Computed values

With r2SCAN+rVV10//rev-vdW-DF2, we obtain for the reaction SiHN(C(CH3)(NCH(CH3)2))(CH(CH3)2)* → SiN(C(CH3)(NCH(CH3)2))(CH(CH3)2)* + H* on Si-terminated CoSi2(111) (remark: the same calculation in rev-vdW-DF2 missed its lab check) an Ea from the adsorbed reactant of 0.85 eV.

With rev-vdW-DF2, we obtain for the reaction CHCOH* → CCOH* + H* on Ru(10-15) (remark: this method missed its lab check) an Ea from the adsorbed reactant of 0.19 eV and a transition-state energy referenced to the vapor-phase reactant of -3.66 eV.

With r2SCAN+rVV10//rev-vdW-DF2, we obtain for CH2* → CH* + H* on Ni/Si-terminated NiSi(111) (remark: the same calculation in rev-vdW-DF2 missed its lab check) an Ea from the adsorbed reactant of 1.37 eV.

Calculations on the reaction TiF* → Ti* + F* on Si/Ti-terminated Ti5Si3(0001) with RPBE//rev-vdW-DF2 (remark: its magnetic state may differ from rev-vdW-DF2's) yield an Ea from the adsorbed reactant of 0.70 eV.

With r2SCAN+rVV10//rev-vdW-DF2, we obtain for CHCCH(a) → CHC(a) + CH(a) on the rhodium (211) surface (remark: the same calculation in rev-vdW-DF2 missed its lab check; DFT didn't follow the whole path; the slab's lower magnetic state isn't used) an Ea from the adsorbed reactant of 0.59 eV.

With RPBE//rev-vdW-DF2, we obtain for surface decomposition of CH2N* to HCN* + H* on the Si termination of tetragonal-phase MoSi2(112) (remark: the barrier may be too low, as DFT didn't follow the whole path) an Ea from the adsorbed reactant of 1.40 eV.

With RPBE//rev-vdW-DF2, we obtain for CH2NH* → CH2N* + H* on Mo(110) an Ea from the adsorbed reactant of 0.96 eV and a transition-state energy referenced to the vapor-phase reactant of -0.81 eV.

With r2SCAN+rVV10//rev-vdW-DF2, we obtain for the reaction SiBrN(CH3)2* → SiN(CH3)2* + Br* on Si-terminated NbSi2(10-12) (remark: the same calculation in rev-vdW-DF2 missed its lab check) an Ea from the adsorbed reactant of 0.73 eV.